DFT results

Y2Ti3Si4 (P21/c)
functional: r2SCAN
E_f: -0.85 eV per atom

RuSc2Na3O6 (C2/m)
functional: r2SCAN
E_f: -2.50 eV per atom

MgMnFe2C (P4/mmm)
functional: r2SCAN
E_f: 0.07 eV per atom

Cs4InAsCl12 (P4/mmm)
functional: r2SCAN+rVV10
E_f: -1.69 eV per atom

SnMg (R-3m)
functional: r2SCAN
E_f: -0.09 eV per atom

SnPtGd (P-62m)
functional: r2SCAN
E_f: -1.14 eV per atom

PaNaRbBr6 (P-31c)
functional: r2SCAN+rVV10
E_f: -1.80 eV per atom

HgScNpO6 (P312)
functional: r2SCAN
E_f: -2.40 eV per atom

MnCrNbTi (F-43m)
functional: r2SCAN
E_f: 0.04 eV per atom

Ni5Pr (P6/mmm)
functional: r2SCAN
E_f: -0.22 eV per atom
lab value: formation enthalpy -160.6 kJ/mol (CaCu5 type)

La2Fe5C4 (Fmmm)
functional: r2SCAN
E_f: 0.05 eV per atom

SnNi4Ca2As3 (P-4m2)
functional: r2SCAN
E_f: -0.63 eV per atom